DFT results

Q: What does DFT-r2SCAN give for ScMgS2 (P-3m1, trigonal)?
A: The magnetic moment is 0.0 μ_B/atom.

Task: estimate the DFT-r2SCAN result for Fe4ErP2 (P42/mnm, tetragonal).
Answer: mass density 7.86 g/cm^3, ΔE vs. competing phases 29 meV/atom and DOS at the Fermi level 0.52 per eV per atom